With HSEsol, we obtain for Li₂FeTe₂ (P4̄m2, #115) (+1% biaxial strain in the (001) plane) (remark: not the ground state) a largest spin moment on one atom of 3.593 μB. Calculations on Nb₂CuAl (Pmmm, #47) (+2% biaxial strain in the (001) plane) with DFT (r2SCAN) yield a lattice constant a of 2.891 Å, a lattice constant b of 4.090 Å, a lattice constant c of 5.440 Å, a density of 7.133 g/cm³, a mean distance to the nearest neighbour of 2.707 Å and a shortest distance from Cu to its first shell of neighbours of 2.720 Å.